First-principles data

Calculations on a slab model of the (11-20) surface of ordered Sc2In0.5Al0.5 (with a thickness of about 7 Å) with DFT-r2SCAN yield a work function Φ of 3.90 eV. Calculations on the (100) surface of Hg2SiS4 (space group I-42m) (8.7 Å film) with DFT-PBEsol yield an ionisation energy of 6.19 eV. Calculations on a lanthanum substitutional on tungsten in delta-WN (1 out of 18) with DFT-PBEsol yield a ΔE_sub of -0.01 eV. With r2SCAN+D3(BJ)+SOC, we obtain for Nb2Ir2In (100) (space group P4/mbm) (11.5 Å thick film) a work function Φ of 4.22 eV.